orthorhombic CrNbSe4 [No. 31] by LDA → total magnetic moment per atom 0.4 μB/atom
orthorhombic RuMnO4 [No. 65], (010) surface plane, 6.4 Å thick by PBE (remark: doubtful) → total magnetic moment per atom 0.2 μB/atom
Cu, (0001) film, about 14 Å thick, with Co for the outermost Cu by LDA → total magnetic moment per atom 0.5 μB/atom
orthorhombic TiVO4 [No. 65], (010) surface plane, 13.2 Å thick by LDA → total magnetic moment per atom 0.2 μB/atom
fcc Co, (110) surface plane, 3.7 Å thick by PBE → total magnetic moment per atom 1.8 μB/atom
beta-FeB, (001) surface plane, 7.9 Å thick by PBE → total magnetic moment per atom 0.8 μB/atom
trigonal FeCo2 [No. 164] by PBEsol → total magnetic moment per atom 2.0 μB/atom
CuAl2-type CrSb2, (101) surface plane, 4.2 Å thick by r2SCAN → total magnetic moment per atom 1.3 μB/atom
orthorhombic W2Co5Mo [No. 65] by PBEsol → total magnetic moment per atom 0.2 μB/atom
CoPt2Ni3, (100) film, about 13 Å thick (on the ordered crystal's own axes) by PBE+rVV10L → total magnetic moment per atom 0.8 μB/atom
MnGa, slab model of the (110) surface, thickness ≈ 9 Å, indexed as {100} in the underlying cubic cell, Pt substituted for the outermost Ga by WC → total magnetic moment per atom 1.5 μB/atom
MnSb4, slab model of the (110) surface, thickness t ≈ 8 Å by PBE → total magnetic moment per atom 0.7 μB/atom
MgO, (110) film, about 7 Å thick, with Ni for the outermost Mg by PBE → total magnetic moment per atom 0.4 μB/atom
CdCrSe2 [R3m] by PBEsol → total magnetic moment per atom 1.0 μB/atom
Tl2VCS [P-6m2], (11-20) surface, 6.9 Å film by HSE06 → total magnetic moment per atom 0.2 μB/atom
hcp Ni [P63/mmc], (10-10) surface, 8.6 Å film by PBE → total magnetic moment per atom 0.7 μB/atom
orthorhombic MnCoSi, (010) surface plane, 5.4 Å thick by LDA → total magnetic moment per atom 1.2 μB/atom
rhombohedral NiTiCl6 [No. 146] by PBE+D3(BJ) → total magnetic moment per atom 0.2 μB/atom
NbMn, slab model of the (010) surface, thickness ≈ 11 Å, indexed as {110} in the underlying cubic cell, Fe substituted for the outermost Mn by PBEsol → total magnetic moment per atom 0.4 μB/atom
tetragonal Fe2Si [No. 139], (001) surface plane, 8.8 Å thick by r2SCAN → total magnetic moment per atom 1.4 μB/atom
monoclinic Ni2Cu3 [No. 12], (001) surface plane, 5.3 Å thick by PBEsol → total magnetic moment per atom 0.1 μB/atom
B2 HfCo [Pm-3m], (110) surface, 13.2 Å film by rev-vdW-DF2 (remark: not the ground state) → total magnetic moment per atom 0.1 μB/atom
CoNi2 [P-3m1] by vdW-DF → total magnetic moment per atom 1.0 μB/atom
monoclinic NaMnF4 [No. 14], (001) surface plane, 11.2 Å thick by PBE → total magnetic moment per atom 0.7 μB/atom